When one Kr atom in amorphous Si3N4 (at one cell's lowest site, centred 2.33 Å from the nearest atom of the undisturbed glass, closest contact Kr to N 2.60 Å) is calculated with r²SCAN on r²SCAN+rVV10 geometries (remark: not checked against measurements; a learned potential made the glass), the dissolution energy (referenced to the free gas, negative if favorable) is 2.54 eV.
We ran PBEsol on r²SCAN geometries on an Cu atom inserted into amorphous Ge<sub>2</sub>As<sub>3</sub>Se<sub>5</sub> (charge state 0, averaged over the lowest-energy site in each cell) (remark: not checked against measurements; a learned potential made the glass; the guest binds to a flaw of the glass in some cells; charge or spin leaves the guest in some cells) and found that its solution energy with bulk copper as the reference state is 0.24 eV and its E<sub>sol</sub> vs. isolated Cu atom is -3.84 eV.
We ran RPBE on r²SCAN geometries on Co replacing Nb in niobium monocarbide (Fm-3m) (remark: not checked against measurements; the ideal crystal is unstable in this method) and found that its E<sub>sol</sub>(Co), μ_Co = E<sub>bulk</sub>(Co), μ_Nb = E<sub>bulk</sub>(Nb) is 3.58 eV.
When a Pt interstitial in titanium disilicide (Fddd) is calculated with r2SCAN (remark: not checked against measurements), the impurity formation energy of Pt with μ_Pt = E<sub>bulk</sub>(Pt) is 1.34 eV.
We ran PBEsol on r²SCAN geometries on an additional Ca atom dissolved in a-SiC:H (42% H) (charge state 0, averaged over the lowest-energy site in each cell) (remark: not checked against measurements; the glass is a bond-switching model; the glass settled further in some cells) and found that its solution energy with bulk calcium as the reference state is 0.05 eV and its E<sub>sol</sub> vs. isolated Ca atom is -2.06 eV.
When one N2 molecule in ZrO<sub>2</sub> with an amorphous structure (lowest-energy site in one cell, centered 2.19 Å from the nearest atom of the pristine glass, shortest contact N–O 2.28 Å) is calculated with rev-vdW-DF2 on r²SCAN+rVV10 geometries (remark: not checked against measurements; a learned potential made the glass; for the intact gas, which may also react with the glass), the dissolution energy (referenced to the free gas, negative if favorable) is 1.27 eV.
We ran PBEsol on r²SCAN geometries on one excess Ga atom in organosilicate low-k dielectric (SiCOH) with 1/4 of bridges as CH<sub>2</sub> (q = +2 e, Fermi level in mid-gap, arithmetic mean over the global-minimum sites of the cells) (remark: not checked against measurements; the glass is a bond-switching model) and found that its solution energy with bulk gallium as the reference state is 5.11 eV and its E<sub>sol</sub> vs. isolated Ga atom is 2.04 eV.
We ran r²SCAN on r²SCAN+rVV10 geometries on one Ar atom in B- and P-doped silica glass with B:P:Si = 3:2:14 (simulated as Si<sub>28</sub>B<sub>6</sub>P<sub>4</sub>O<sub>75</sub>) (lowest-energy site in one cell, centered 3.11 Å from the nearest atom of the pristine glass, shortest contact Ar–O 3.14 Å) (remark: not checked against measurements; the glass is a bond-switching model) and found that its dissolution energy (referenced to the free gas, negative if favorable) is -0.02 eV.
We ran HSE06 on r²SCAN geometries on Sn dissolved interstitially in a-SiCN:H with 39% H (q = +1 e, Fermi level in mid-gap, arithmetic mean over the global-minimum sites of the cells) (remark: not checked against measurements; the glass is a bond-switching model) and found that its E<sub>sol</sub> vs. isolated Sn atom is -0.49 eV.
When Br trapped at a vacancy in Rh (Fm-3m) (Br next to 12 Rh, including the vacancy's formation, Br taken from Br2 gas) is calculated with r²SCAN+rVV10 on rescaled r²SCAN geometries (remark: not checked against measurements), the E<sub>sol</sub> (no ZPE) is 2.77 eV and the solution energy including r2SCAN zero-point energy is 2.77 eV.
When an extra Ba atom in organosilicate glass (SiCOH) with two methyl groups to three Si (charge +1, Fermi level at mid-gap, mean over cells' lowest sites) is calculated with HSE06 on r²SCAN geometries (remark: not checked against measurements; the glass is a bond-switching model), the E<sub>sol</sub> vs. isolated Ba atom is -2.42 eV.
We ran PBEsol on rescaled r²SCAN geometries on a F interstitial in iridium dioxide (P4<sub>2</sub>/mnm) (lowest-energy site, F coordinated by 2 Ir and 6 O, relative to gas-phase F<sub>2</sub>) (remark: not checked against measurements) and found that its E<sub>sol</sub> (no ZPE) is 1.84 eV and its solution energy including r2SCAN zero-point energy is 1.88 eV.
We ran optB86b-vdW on r²SCAN geometries on Al replacing N in dimolybdenum nitride (I4<sub>1</sub>/amd) (chemical potentials bounded by the elemental phases or spontaneous vacancy formation, competing compounds not considered) (remark: not checked against measurements; the host's order may not be its lowest; the perfect host can distort, which makes this less sure) and found that its dissolution energy of Al from bulk Al (Mo-rich) is 5.18 eV and its dissolution energy of Al from bulk Al (N-rich) is 5.68 eV.
When one HF molecule in densified glassy SiO<sub>2</sub> (lowest-energy site in one cell, centered 2.6 Å from the nearest atom of the pristine glass, shortest contact H–O 1.85 Å) is calculated with PBE0-D3(BJ) on r²SCAN+rVV10 geometries (remark: not checked against measurements; the glass is a bond-switching model), the dissolution energy (referenced to the free gas, negative if favorable) is -0.32 eV.
We ran optB86b-vdW on r²SCAN geometries on Ag replacing Ti in TiAlN<sub>2</sub> (I4<sub>1</sub>/amd) (chemically ordered alloy) (remark: not checked against measurements) and found that its E<sub>sol</sub>(Ag), μ_Ag = E<sub>bulk</sub>(Ag), μ_Ti = E<sub>bulk</sub>(Ti) is 6.54 eV.
When an Al interstitial in divanadium nitride (P-31m) is calculated with RPBE on r²SCAN geometries (remark: not checked against measurements), the impurity formation energy of Al with μ_Al = E<sub>bulk</sub>(Al) is 5.09 eV.
We ran PBEsol on r²SCAN geometries on an Al interstitial in molybdenum disilicide (I4/mmm) (remark: not checked against measurements; may not be converged with the cell's size; it pushes an atom of Si off its site) and found that its impurity formation energy of Al with μ_Al = E<sub>bulk</sub>(Al) is 5.11 eV.
When an Al atom inserted into amorphous Ni<sub>55</sub>W<sub>45</sub> (optimized from starting points in the largest free-volume pockets, avg. over sites) is calculated with RPBE on r²SCAN geometries (remark: not checked against measurements; a learned potential made the glass), the solution energy with bulk aluminum as the reference state is -0.48 eV.
We ran r²SCAN+rVV10 on one He atom in ZrSiO<sub>4</sub> with an amorphous structure (lowest-energy site in one cell, centered 2.86 Å from the nearest atom of the pristine glass, shortest contact He–O 2.87 Å) (remark: not checked against measurements; a learned potential made the glass) and found that its dissolution energy (referenced to the free gas, negative if favorable) is -0.04 eV and its zero-point vibrational energy (ZPVE) correction to the solution energy is 0.02 eV.
We ran optB86b-vdW on r²SCAN geometries on Ru replacing W in tungsten semicarbide (P-31m) (remark: not checked against measurements) and found that its E<sub>sol</sub>(Ru), μ_Ru = E<sub>bulk</sub>(Ru), μ_W = E<sub>bulk</sub>(W) is 0.65 eV.
We ran r²SCAN+rVV10 on one Xe atom in porous organosilicate glass (SiCOH) with two methyl groups to three Si (modelled as Si27C18O45H54) (at one cell's lowest site, centred 3.34 Å from the nearest atom of the undisturbed glass, closest contact Xe to H 3.38 Å) (remark: not checked against measurements; the glass is a bond-switching model) and found that its dissolution energy (referenced to the free gas, negative if favorable) is -0.32 eV and its zero-point vibrational energy (ZPVE) correction to the solution energy is 0.00 eV.
When an Ca atom inserted into amorphous Ta<sub>2</sub>O<sub>5</sub> (q = +2 e, Fermi level in mid-gap, arithmetic mean over the global-minimum sites of the cells) is calculated with r2SCAN (remark: not checked against measurements; a learned potential made the glass), the solution energy with bulk calcium as the reference state is -6.09 eV and the E<sub>sol</sub> vs. isolated Ca atom is -8.19 eV.
We ran r²SCAN+rVV10 on rescaled r²SCAN geometries on a B interstitial in scandium trialuminide (Pm-3m) (most stable position, B coordination: 4 Al + 2 Sc, B precursor: B<sub>2</sub>H<sub>6</sub>, by-product: H<sub>2</sub>) (remark: not checked against measurements) and found that its E<sub>sol</sub> (no ZPE) is 1.61 eV and its solution energy including r2SCAN zero-point energy is 1.29 eV.
When a substitutional Ag atom in iridium (Fm-3m) is calculated with PBEsol on r²SCAN geometries (remark: not checked against measurements), the impurity formation energy of Ag with μ_Ag = E<sub>bulk</sub>(Ag) is 1.48 eV.
When Cu on Al's site in TiAl3 (I4/mmm) (the lowest of the inequivalent sites, rich limits set by the pure elements or spontaneous vacancies, ignoring other compounds) is calculated with r2SCAN (remark: not checked against measurements), the dissolution energy of Cu from bulk Cu (Ti-rich) is 0.22 eV and the dissolution energy of Cu from bulk Cu (Al-rich) is 0.80 eV.
When a Pt interstitial in hafnium mononitride (Fm-3m) is calculated with r2SCAN (remark: not checked against measurements; it pushes an atom of N off its site), the impurity formation energy of Pt with μ_Pt = E<sub>bulk</sub>(Pt) is 8.59 eV.
We ran r²SCAN+rVV10 on one He atom in Ga<sub>2</sub>O<sub>3</sub> with an amorphous structure (lowest-energy site in one cell, centered 2.3 Å from the nearest atom of the pristine glass, shortest contact He–O 2.38 Å) (remark: not checked against measurements; a learned potential made the glass) and found that its dissolution energy (referenced to the free gas, negative if favorable) is 0.20 eV and its zero-point vibrational energy (ZPVE) correction to the solution energy is 0.05 eV.
When an Li atom inserted into amorphous CaMgSi<sub>2</sub>O<sub>6</sub> (q = +1 e, Fermi level in mid-gap, arithmetic mean over the global-minimum sites of the cells) is calculated with PBEsol on r²SCAN geometries (remark: not checked against measurements; a learned potential made the glass), the solution energy with bulk lithium as the reference state is -2.01 eV and the E<sub>sol</sub> vs. isolated Li atom is -3.69 eV.
We ran PBEsol on rescaled r²SCAN geometries on Cl trapped at a vacancy of Al in OsAl (Pm-3m) (Cl next to 4 Al and 3 Os, one Os atom moved from its own site to a site of Al, including the vacancy's formation, Cl taken from HCl with release of H2, removed Al referred to the pure element) (remark: not checked against measurements) and found that its E<sub>sol</sub> (no ZPE) is 5.16 eV and its solution energy including r2SCAN zero-point energy is 5.15 eV.
We ran DD-PBE0 on r²SCAN geometries on an Zn atom inserted into amorphous Al<sub>2</sub>O<sub>3</sub> (q = +1 e, Fermi level in mid-gap, arithmetic mean over the global-minimum sites of the cells) (remark: not checked against measurements; a learned potential made the glass) and found that its E<sub>sol</sub> vs. isolated Zn atom is -0.06 eV.
When interstitial W in Ta2AlC (P63/mmc) is calculated with RPBE on r²SCAN geometries (remark: not checked against measurements), the impurity formation energy of W with μ_W = E<sub>bulk</sub>(W) is 3.11 eV.
When one CO molecule in organosilicate glass (SiCOH) with CH3/Si = 1 (Si<sub>22</sub>C<sub>22</sub>O<sub>33</sub>H<sub>66</sub> model) (lowest-energy site in one cell, centered 2.31 Å from the nearest atom of the pristine glass, shortest contact O–H 2.62 Å) is calculated with r²SCAN+rVV10 (remark: not checked against measurements; the glass is a bond-switching model), the dissolution energy (referenced to the free gas, negative if favorable) is -0.22 eV and the zero-point vibrational energy (ZPVE) correction to the solution energy is 0.02 eV.